Task: estimate the rev-vdW-DF2 result for TiCpCl3 adsorbed on Al-terminated Al3Ti(110) precovered with 17.9 Ti per nm² (A = 1.4 nm²) (remark: the surface itself rearranges; the program warned about an electronic state; the layer rearranges into a lower form than its reference; an adsorbed state may be short-lived; it may split as it lands).
Answer: shortest bond between an Ti atom of the adsorbate and an Ti atom of the surface 2.66 Å, shortest interfacial C–Ti bond, adsorbate C to surface Ti 2.51 Å, shortest interfacial Cl–Ti bond, adsorbate Cl to surface Ti 2.43 Å, longest Ti-C bond length in the adsorbate 2.43 Å, longest C-C bond length in the adsorbate 1.44 Å and longest Ti-Cl bond length in the adsorbate 2.79 Å